formula	case	functional	remark	result
α-quartz SiO2	Ge on the Si site neighboring a Cu interstitial (Ge_Si–Cu_i), charge +2, spin 1/2, about C1 symmetry, nucleus: Si with 4 O at 1.57 to 1.69 Å, 2.75 Å from the atom with the most spin	DFT-HSE06	the isotropic part lacks core polarization	smallest-magnitude principal value of the ²⁹Si hyperfine tensor 2.38 MHz; median-magnitude eigenvalue of A(²⁹Si) 3.57 MHz; ²⁹Si A-tensor eigenvalue of greatest magnitude 4.28 MHz
Si(100)-p(2×2) (clean, buckled dimers)	C atom (bonded to 2 H, N and C; C-N 1.46 Å, C-C 1.53 Å; one of 2 alike) of intact adsorbed Zr(NEtMe)4, 0.42 nm⁻² coverage	PBEsol ΔSCF on r2SCAN+rVV10 geometries	its lab check passed, but had no case like this; partly dissociated, with a bond stretched by over 18%	C 1s binding energy (referenced to the vacuum level of the adsorbate-free surface, calibrated to one measured line) 290.59 eV